## NbMnGe (P-62m)
DFT (r2SCAN) results
shear modulus: 90 GPa
Young's modulus: 226 GPa

## Na2Ni3O5 (#12)
r2SCAN+U results
shear modulus: 86 GPa
Young's modulus: 215 GPa

## Cu2MgSiSe2S2 (C2)
r2SCAN+rVV10 results
shear modulus: 29 GPa
Young's modulus: 76 GPa

## In2Te5(I)
r2SCAN+rVV10 results
shear modulus: 10 GPa
Young's modulus: 27 GPa

## Ca3MgSe4 (Pm-3m)
r2SCAN+rVV10 results
shear modulus: 38 GPa
Young's modulus: 94 GPa

## Cu2SnTe2S (#44)
DFT-PBEsol results
shear modulus: 22 GPa
Young's modulus: 58 GPa

## Zr5BSb3 (#193)
DFT (r2SCAN) results
shear modulus: 81 GPa
Young's modulus: 200 GPa

## ordered Mg0.75Cd0.25Fe2 (#160)
DFT (r2SCAN) results
shear modulus: 46 GPa
Young's modulus: 120 GPa

## YZr3N4 (R-3m)
DFT (r2SCAN) results
shear modulus: 154 GPa
Young's modulus: 381 GPa

## GaSiO3 (C2/c)
DFT (r2SCAN) results
shear modulus: 28 GPa
Young's modulus: 73 GPa

## K2PbO3 (#193)
DFT (r2SCAN) results
shear modulus: 34 GPa
Young's modulus: 87 GPa

## AsHS2 (Pna21)
DFT-PBEsol results
shear modulus: 10 GPa
Young's modulus: 23 GPa